amorphous Y2Si2O7, reaction Si-O + NH3 → Si-NH2 + H-O of one molecule with one Si-O bond, at one 1.64 Å bond picked as typical, with the attacked Si bonded to 4 O, and the leaving O to 1 Si and 2 Y at angles of 121° and 128° to the bond | transition-state theory on r2SCAN+rVV10 (remark: not checked against measurements; a learned potential made the glass; other bonds change too; the highest of 4 saddles; the H passes by way of another atom; includes the molecule's move from another atom, where it may react more easily; rough, as the saddle's unstable mode wasn't resolved; a higher saddle may lie on the way; no tunnelling or back reaction) | log10 of the attempt frequency in s⁻¹ at 25 °C, including the zero-point energy factor: 13.0 | log10 of the attempt frequency in s⁻¹ at 400 °C, including the zero-point energy factor: 12.6 | log10 of the attempt frequency in s⁻¹ at 900 °C, including the zero-point energy factor: 12.4